Computed values

compound, symmetry, theory, result
Cd3O2S, Cc, r2SCAN, square root of the per-axis mean-square displacement (MSD) of Cd at 0 K 0.045 Å; square root of the per-axis mean-square displacement (MSD) of O at 0 K 0.059 Å; square root of the per-axis mean-square displacement (MSD) of S at 0 K 0.055 Å
SrAg2SiSe3S, P1, r²SCAN+rVV10, square root of the per-axis mean-square displacement (MSD) of Ag at 0 K 0.054 Å; square root of the per-axis mean-square displacement (MSD) of Sr at 0 K 0.051 Å; square root of the per-axis mean-square displacement (MSD) of Si at 0 K 0.049 Å; square root of the per-axis mean-square displacement (MSD) of Se at 0 K 0.046 Å; square root of the per-axis mean-square displacement (MSD) of S at 0 K 0.057 Å
Sr3La(CN2)2F5, Cm, r2SCAN, square root of the per-axis mean-square displacement (MSD) of Sr at 0 K 0.041 Å; square root of the per-axis mean-square displacement (MSD) of La at 0 K 0.033 Å; square root of the per-axis mean-square displacement (MSD) of C at 0 K 0.060 Å; square root of the per-axis mean-square displacement (MSD) of N at 0 K 0.071 Å; square root of the per-axis mean-square displacement (MSD) of F at 0 K 0.062 Å
ordered GeTe0.75Se0.25, R3m, r²SCAN+rVV10, square root of the per-axis mean-square displacement (MSD) of Ge at 0 K 0.049 Å; square root of the per-axis mean-square displacement (MSD) of Te at 0 K 0.040 Å; square root of the per-axis mean-square displacement (MSD) of Se at 0 K 0.048 Å
LuP3O9, Cc, r2SCAN, square root of the per-axis mean-square displacement (MSD) of Lu at 0 K 0.033 Å; square root of the per-axis mean-square displacement (MSD) of P at 0 K 0.042 Å; square root of the per-axis mean-square displacement (MSD) of O at 0 K 0.064 Å
BaAg2SiS4, I222, r2SCAN, square root of the per-axis mean-square displacement (MSD) of Ag at 0 K 0.056 Å; square root of the per-axis mean-square displacement (MSD) of Ba at 0 K 0.042 Å; square root of the per-axis mean-square displacement (MSD) of Si at 0 K 0.049 Å; square root of the per-axis mean-square displacement (MSD) of S at 0 K 0.055 Å
Cu2ZnSnTe2Se2, C2, r²SCAN+rVV10, square root of the per-axis mean-square displacement (MSD) of Cu at 0 K 0.053 Å; square root of the per-axis mean-square displacement (MSD) of Zn at 0 K 0.050 Å; square root of the per-axis mean-square displacement (MSD) of Sn at 0 K 0.039 Å; square root of the per-axis mean-square displacement (MSD) of Te at 0 K 0.039 Å; square root of the per-axis mean-square displacement (MSD) of Se at 0 K 0.043 Å
ordered AgAlTe1.5S0.5, C2, r²SCAN+rVV10, square root of the per-axis mean-square displacement (MSD) of Ag at 0 K 0.054 Å; square root of the per-axis mean-square displacement (MSD) of Al at 0 K 0.055 Å; square root of the per-axis mean-square displacement (MSD) of Te at 0 K 0.042 Å; square root of the per-axis mean-square displacement (MSD) of S at 0 K 0.054 Å
Rb2Pt3S4, Fmmm, r²SCAN+rVV10, square root of the per-axis mean-square displacement (MSD) of Rb at 0 K 0.056 Å; square root of the per-axis mean-square displacement (MSD) of Pt at 0 K 0.035 Å; square root of the per-axis mean-square displacement (MSD) of S at 0 K 0.051 Å
CeBr3, P6_3/m, r²SCAN+U, square root of the per-axis mean-square displacement (MSD) of Ce at 0 K 0.039 Å; square root of the per-axis mean-square displacement (MSD) of Br at 0 K 0.048 Å
Ni3TeO8, P2, r²SCAN+U, square root of the per-axis mean-square displacement (MSD) of Ni at 0 K 0.036 Å; square root of the per-axis mean-square displacement (MSD) of Te at 0 K 0.027 Å; square root of the per-axis mean-square displacement (MSD) of O at 0 K 0.053 Å
ordered HgGeAs0.5P1.5, C2, r2SCAN, square root of the per-axis mean-square displacement (MSD) of Hg at 0 K 0.043 Å; square root of the per-axis mean-square displacement (MSD) of Ge at 0 K 0.041 Å; square root of the per-axis mean-square displacement (MSD) of As at 0 K 0.041 Å; square root of the per-axis mean-square displacement (MSD) of P at 0 K 0.049 Å